DFT results

formula, space group, functional, remark, formation energy referenced to the P-3m1 phases of FrK₂H₃ and FrRb₂H₃ [meV/atom]
Fr2Rb3KH6, Cm, HSE, doubtful: it includes the strain energy of another functional's geometry, 1.616